Within ωB97M-V//ωB97X-D3(BJ), the gas-phase dissociative ionization e⁻ + Ru(chd) → Ru + chd⁺ + 2 e⁻ (chd: 1,3-cyclohexadiene) (remark: not checked against measurements; unsure, as CCSD(T) disagrees; an atom's spin-orbit lowering may be too small) is found to have a thermodynamic energy threshold E_thr at 0 K of 10.19 eV.

Within r2SCAN-D4//ωB97X-D3(BJ), dissociative electron attachment to gas-phase HfCl4(NH3) producing HfCl4⁻ and NH3 (remark: not checked against measurements) is found to have a thermodynamic energy threshold E_thr at 0 K of -0.18 eV.

Within ωB97M-V//ωB97X-D3(BJ), the reaction SnCl2(AsH3)(g) + e⁻ → SnCl2⁺(g) + AsH3(g) + 2e⁻ (remark: not checked against measurements) is found to have a thermodynamic energy threshold E_thr at 0 K of 10.25 eV.

Within r2SCAN-D4//ωB97X-D3(BJ), the gas-phase dissociative ionization e⁻ + CuCp(CO) → Cu(CO)⁺ + Cp + 2 e⁻ (remark: not checked against measurements) is found to have a thermodynamic energy threshold E_thr at 0 K of 10.96 eV.

the gas-phase dissociative electron attachment e⁻ + SF2Br → SFBr⁻ + F was studied in r2SCAN-D4//ωB97X-D3(BJ) (remark: not checked against measurements), where its thermodynamic energy threshold E_thr at 0 K equals 0.37 eV.

the gas-phase dissociative electron attachment e⁻ + Ru(PhEt)(C4H6) → Ru(PhEt)⁻ + 1,3-C4H6 (PhEt: ethylbenzene, ligand: butadiene) was studied in B2GP-PLYP-D3(BJ)//ωB97X-D3(BJ) (remark: not checked against measurements), where its thermodynamic energy threshold E_thr at 0 K equals 3.47 eV.

the gas-phase dissociative ionization e⁻ + InMe(NMe2) → In(NMe2)⁺ + CH3 + 2 e⁻ was studied in r2SCAN-D4//ωB97X-D3(BJ) (remark: not checked against measurements), where its thermodynamic energy threshold E_thr at 0 K equals 7.52 eV.

the gas-phase dissociative ionization e⁻ + LaEtCl2 → LaEtCl + Cl⁺ + 2 e⁻ was studied in r2SCAN-D4//ωB97X-D3(BJ) (remark: not checked against measurements), where its thermodynamic energy threshold E_thr at 0 K equals 18.35 eV.

the gas-phase dissociative electron attachment e⁻ + BBr2 → BBr + Br⁻ was studied in CCSD(T)//ωB97X-D3(BJ) (remark: not checked against measurements), where its thermodynamic energy threshold E_thr at 0 K equals -0.64 eV.

the gas-phase ion-pair formation e⁻ + GeF4(SMe2) → GeF3(SMe2)⁺ + F⁻ + e⁻ was studied in PBE0-D3(BJ)//ωB97X-D3(BJ) (remark: not checked against measurements), where its thermodynamic energy threshold E_thr at 0 K equals 8.43 eV.

dissociative electron ionisation of an isolated ReO3Br molecule giving neutral ReO2Br, O⁺ and 2 outgoing electrons was studied in B2GP-PLYP-D3(BJ)//ωB97X-D3(BJ) (remark: not checked against measurements), where its thermodynamic energy threshold E_thr at 0 K equals 19.83 eV.

the gas-phase dissociative electron attachment e⁻ + TiCp(OMe)3 → Ti(OMe)3 + Cp⁻ was studied in ωB97M-V//ωB97X-D3(BJ) (remark: not checked against measurements), where its thermodynamic energy threshold E_thr at 0 K equals 1.05 eV.

the gas-phase dissociative electron attachment e⁻ + SiH2(NSi2H6) → SiH(NSi2H6) + H⁻ was studied in CCSD(T)//ωB97X-D3(BJ) (remark: not checked against measurements), where its thermodynamic energy threshold E_thr at 0 K equals 1.58 eV.

Within CCSD(T)//ωB97X-D3(BJ), the gas-phase ion-pair formation e⁻ + i-Si4H10 → Si(SiH3)3⁺ + H⁻ + e⁻ (remark: not checked against measurements) is found to have a thermodynamic energy threshold E_thr at 0 K of 10.11 eV.

Within CCSD(T)//ωB97X-D3(BJ), the gas-phase dissociative electron attachment e⁻ + SOCl → SO + Cl⁻ (remark: not checked against measurements) is found to have a thermodynamic energy threshold E_thr at 0 K of -1.27 eV.

the gas-phase dissociative ionization e⁻ + SnH2(SiH3) → SnH2⁺ (as loosely held pieces) + SiH3 + 2 e⁻ was studied in PBE0-D3(BJ)//ωB97X-D3(BJ) (remark: not checked against measurements), where its thermodynamic energy threshold E_thr at 0 K equals 9.55 eV.

the gas-phase dissociative ionization e⁻ + H2CS → HCS + H⁺ + 2 e⁻ was studied in B2GP-PLYP-D3(BJ)//ωB97X-D3(BJ) (remark: not checked against measurements), where its thermodynamic energy threshold E_thr at 0 K equals 17.38 eV.

Within B2GP-PLYP-D3(BJ)//ωB97X-D3(BJ), the gas-phase dissociative electron attachment e⁻ + In(NEtMe)2 → In(NEtMe) + NEtMe⁻ (remark: not checked against measurements) is found to have a thermodynamic energy threshold E_thr at 0 K of 0.04 eV.

Within PBE0-D3(BJ)//ωB97X-D3(BJ), the gas-phase dissociative ionization e⁻ + Sn(hmds) → Sn + hmds⁺ (rearranged) + 2 e⁻ (hmds: bis(trimethylsilyl)amido) (remark: not checked against measurements; an atom's spin-orbit lowering may be too small) is found to have a thermodynamic energy threshold E_thr at 0 K of 8.80 eV.

Within B2GP-PLYP-D3(BJ)//ωB97X-D3(BJ), the gas-phase ion-pair formation e⁻ + SiMe3(CH2tBu) → SiMe2(CH2tBu)⁺ + CH3⁻ + e⁻ (remark: not checked against measurements) is found to have a thermodynamic energy threshold E_thr at 0 K of 9.73 eV.

the gas-phase dissociative electron attachment e⁻ + MeN=CH2 → H2CN + CH3⁻ (parent molecule: N-methylmethanimine) was studied in r2SCAN-D4//ωB97X-D3(BJ) (remark: not checked against measurements), where its thermodynamic energy threshold E_thr at 0 K equals 2.88 eV.

the dipolar dissociation (DD) channel e⁻ + GaCl(NH3) → Cl⁻ + [Ga(NH3)]⁺ + e⁻ (gas phase) was studied in r2SCAN-D4//ωB97X-D3(BJ) (remark: not checked against measurements), where its thermodynamic energy threshold E_thr at 0 K equals 6.34 eV.

the gas-phase dissociative ionization e⁻ + MoCpMe(CO)3 → MoCpMe(CO)2 + CO⁺ + 2 e⁻ was studied in B2GP-PLYP-D3(BJ)//ωB97X-D3(BJ) (remark: not checked against measurements), where its thermodynamic energy threshold E_thr at 0 K equals 15.74 eV.

Within r2SCAN-D4//ωB97X-D3(BJ), the gas-phase dissociative ionization e⁻ + AlH(OEt) → Al(OEt)⁺ + H + 2 e⁻ (remark: not checked against measurements) is found to have a thermodynamic energy threshold E_thr at 0 K of 10.06 eV.

Within PBE0-D3(BJ)//ωB97X-D3(BJ), the gas-phase ion-pair formation e⁻ + Sn(acac)2 → Sn(acac)⁺ + acac⁻ + e⁻ (acac: acetylacetonato) (remark: not checked against measurements) is found to have a thermodynamic energy threshold E_thr at 0 K of 6.40 eV.

the gas-phase ion-pair formation e⁻ + SnMe2I → SnMeI⁺ + CH3⁻ + e⁻ was studied in ωB97M-V//ωB97X-D3(BJ) (remark: not checked against measurements), where its thermodynamic energy threshold E_thr at 0 K equals 9.64 eV.

the gas-phase dissociative ionization e⁻ + Ru(CO)4(NMe3) → Ru(CO)3(NMe3)⁺ + CO + 2 e⁻ was studied in ωB97M-V//ωB97X-D3(BJ) (remark: not checked against measurements; far from the other functionals), where its thermodynamic energy threshold E_thr at 0 K equals 7.47 eV.

Within PBE0-D3(BJ)//ωB97X-D3(BJ), the gas-phase ion-pair formation e⁻ + GaMe2(GeH3) → GaMe2⁺ + GeH3⁻ + e⁻ (remark: not checked against measurements) is found to have a thermodynamic energy threshold E_thr at 0 K of 7.18 eV.

the gas-phase ion-pair formation e⁻ + BH2Ph → BHPh⁺ + H⁻ + e⁻ was studied in CCSD(T)//ωB97X-D3(BJ) (remark: not checked against measurements), where its thermodynamic energy threshold E_thr at 0 K equals 10.29 eV.

Within PBE0-D3(BJ)//ωB97X-D3(BJ), dissociative electron ionisation of an isolated NbF4 molecule giving neutral NbF3, F⁺ and 2 outgoing electrons (remark: not checked against measurements; a ground state's spin is unsure) is found to have a thermodynamic energy threshold E_thr at 0 K of 23.03 eV.

the gas-phase ion-pair formation e⁻ + InMe(OMe) → InMe⁺ + OCH3⁻ + e⁻ was studied in ωB97M-V//ωB97X-D3(BJ) (remark: not checked against measurements), where its thermodynamic energy threshold E_thr at 0 K equals 7.74 eV.

Within B2GP-PLYP-D3(BJ)//ωB97X-D3(BJ), the gas-phase dissociative electron attachment e⁻ + MoCp2H → MoCp2⁻ + H (remark: not checked against measurements) is found to have a thermodynamic energy threshold E_thr at 0 K of 1.96 eV.